Computed values

thermal ALD of CuAl on Al/Cu-terminated η2-CuAl(001) (axes b < c < a) from Cu(dmap)2, then AlH(CH3)2, doses: 10 Pa for 2 s then 100 Pa for 10 s, with 5 s purges, dmap: 1-dimethylamino-2-propoxide by a mean-field microkinetic model on optB88-vdW//rev-vdW-DF2 (worse than guessing on published processes) (remark: this model missed its lab check; growth from the precursor alone may be false; the precursor already loosens a ligand as it lands; the model has no sink for the precursor's carbon, so any that stays limits growth; saturation is unsure, as dense layers rebuild the surface; the cycles deposit an excess of the co-reactant's metal, off the film's composition, with solid Al2O3 favoured; the co-reactant alone keeps depositing its own metal) → net growth per cycle (GPC) of Al at 200 °C 4100 atoms/nm², net growth per cycle (GPC) of Cu at 200 °C 3.6 atoms/nm²
H-terminated Si(110) (one H per surface Si atom), etch step (*Si)(*SiH)2SiH + NF2(g) → (*Si)(*SiH)2Si• + NHF2(g) (NF2• taking H), supercell cross-section 1.25 nm² by HSE06-D3(BJ)//r2SCAN+rVV10 with a CCSD(T) cluster correction (remark: not checked against measurements) → adsorption energy of the pre-reaction complex (negative if exothermic) -0.10 eV, reaction energy from separated reactants to separated products 0.12 eV, reaction energy from separated reactants to adsorbed products -0.05 eV, desorption energy E_des of the volatile product 0.17 eV
amorphous InGaO_x (In/Ga = 1/1), O atom (neighbours In at 2.05 Å (which has 4 O), In at 2.16 Å (5 O), In at 2.31 Å (6 O), In at 2.35 Å (6 O); 2.18 Å from the defect) at an O vacancy (charge +2; the missing O was bonded to 3 In and 1 Ga; nearest metals In at 2.4 Å, In at 2.4 Å, Ga at 2.5 Å, In at 2.6 Å and Ga at 3.1 Å) by r2SCAN ΔSCF (remark: not checked against measurements; a learned potential made the glass; includes a lasting rearrangement of the glass; without the cell's charged background, about 0.2 eV higher per unit of positive charge) → O 1s chemical shift in binding energy, referenced to the average of all O sites in the defect-free film 0.05 eV
amorphous mixed oxide of indium, gallium and zinc in the atomic proportions 1:1:4, O atom (bonded to 2 In and 2 Zn; 2.29 Å from the defect) at an O vacancy with one H 3.6 Å away (charge -1; as H on metal; the missing O was bonded to 2 In and 2 Zn; the metals nearest to the vacant site are In at 1.8 Å, In at 2.1 Å, Zn at 2.3 Å, Zn at 2.4 Å and In at 3.5 Å) by r²SCAN (remark: such values missed their lab check; a learned potential made the glass; it may ionize in a larger cell; metals trap two of the electrons, and in HSE06 such forms are almost never as stable as charge +1) → electric quadrupole coupling constant C_Q of the O-17 nucleus 1.72 MHz, quadrupolar asymmetry parameter ηQ 0.83
Re_5 cluster on the clean wurtzite ZnO(10-10) surface, minimum-energy piled-up or vertical arrangement by r2SCAN+rVV10 → minimum intra-cluster Re-Re bond length 2.22 Å, shortest bond length to surface O 2.06 Å, Q_Bader of the cluster 1.38 e, net spin magnetization of the cluster by Hirshfeld partitioning 0.9 μB, adhesion energy of the cluster to the support, without cluster relaxation energy (positive = attractive) 8.82 eV
cubic zinc-blende GaN with 4.17% of the cations substituted by Sr and 4.17% by Ti, relaxed lattice parameters and positions (zero stress), one Ga44Sr2Ti2N48 SQS, no configurational averaging by HSE06 on r2SCAN+rVV10 geometries (remark: this method missed its lab check) → calculated electronic band gap (counting any defect levels) 2.4 eV
IrH(CO)3 + CH3CH2I → IrH(C2H5)I(CO)3 (gas phase, oxidative addition) by r2SCAN-D4//ωB97X-D3(BJ) (remark: the same calculation in ωB97M-V missed its lab check on activation energies; backside and radical paths weren't searched) → enthalpy of activation at 298 K (singlet pathway, from separated reactants) 86.1 kJ mol⁻¹
monoclinic ZrO2 [#14], Hf_{Zr}-Si_{Zr} pair, -1 charge state, S = 1/2, symmetry close to C1 by r2SCAN on HSE06 geometries → combined contribution of all hafnium atoms to the net spin magnetisation 0.01 electrons, combined contribution of all oxygen atoms to the net spin magnetisation 0.33 electrons, combined contribution of all silicon atoms to the net spin magnetisation 0.61 electrons, combined contribution of all zirconium atoms to the net spin magnetisation 0.05 electrons
RhSi [#62], migration of the S interstitial, kick-out path (S onto the Si site, Si ejected), highest saddle in the [010] direction, S bonded to 3 Si and 4 Rh, with off-lattice host Si by r²SCAN → Bader charge on S -1.28 e, QTAIM atomic basin volume of S 15.5 Å³
hexagonal BN, C_{N}-O_{N} pair, at the measured lattice, charge +1, spin 1/2, about Cs symmetry, nucleus: N with 3 B at 1.40 to 1.48 Å, 2.53 Å from the atom with the most spin by DD-PBE0 on HSE06 geometries → ¹⁴N isotropic hyperfine coupling constant 1.51 MHz, ¹⁴N anisotropic hyperfine constant b (A∥ = a + 2b) 2.50 MHz, quadrupolar coupling constant CQ for nitrogen-14 -0.41 MHz, integrated spin magnetization in the atom's Voronoi volume 0.046 electrons
m-HfO2(001) with TiN(111) top and bottom electrodes, O atom (bonded to 3 Hf at 2.01 to 2.12 Å; 2.4 Å from the defect's centre; 3.2 Å into the monoclinic HfO2(001) from the electrode's outer plane) at interstitial H (0.9 Å outside the electrode's outer plane) in a stack by LAK ΔSCF on r2SCAN geometries (remark: atoms' shifts narrowly missed their lab check; one small model of the interface) → O 1s BE shift vs. the same atom without the defect 0.01 eV
amorphous GaZnO_x (Ga/Zn = 2/1), O atom (bonded to 3 Ga; 3.07 Å from the defect) at interstitial H (charge -1; as a hydroxyl; nearest metals Ga at 2.4 Å, Zn at 2.7 Å, Ga at 2.7 Å, Ga at 3.0 Å and Zn at 3.1 Å) by r²SCAN (remark: not checked against measurements; a learned potential made the glass; metals trap two of the electrons; without the cell's charged background, about 0.2 eV higher per unit of positive charge; with the core hole its sign may differ) → initial-state O 1s binding energy relative to the average for oxygen in the defect-free film -0.04 eV, initial-state chemical shift of the O 1s XPS binding energy from the same atom's defect-free value -0.35 eV
GaN, Fe_{Ga}-N_{i} pair, charge 0, spin 2, about Cs symmetry, nucleus: N with 1 N at 1.31 Å, 1 Fe at 1.77 Å and 1 Ga at 1.86 Å, part of the defect, 1.77 Å from the atom with the most spin by r2SCAN on HSE06 geometries (remark: in a test radical the isotropic part was over 25% off the all-electron value) → ¹⁴N isotropic hyperfine coupling constant 4.10 MHz, ¹⁴N anisotropic hyperfine constant b (A∥ = a + 2b) 4.88 MHz
clean Ir(111), band of the Ir-H stretch of IrH bonded to 9 Ir (one mode per cell) at the reacting site after the step H2O → OH* + H* (H2O dissociates at a bond to H), supercell cross-section 1.0 nm² by rev-vdW-DF2 (remark: the product may have lower forms) → avg. bond length (stretching bonds) 1.616 Å
Ni on one Si site 5.4 Å below the Si-terminated C49-TiSi2(021) surface, a < c < b setting by r2SCAN+rVV10 on rescaled rev-vdW-DF2 geometries (remark: the same calculation in rev-vdW-DF2 missed its lab check on pure metals; the real surface would probably be partly covered by its own adatoms; not fully relaxed) → energy of substituting an atom from ferromagnetic solid nickel for silicon, with the removed atom going to solid silicon 0.55 eV
tin in place of an ruthenium atom in amorphous Ru50Zr50, averaged over sites by RPBE on r2SCAN geometries (remark: not checked against measurements; a learned potential made the glass; some hops differ from the host atom's; sites were chosen for an easy hop of the host's atom) → impurity–vacancy binding energy with a neighboring V_Ru (positive values mean attraction) 0.11 eV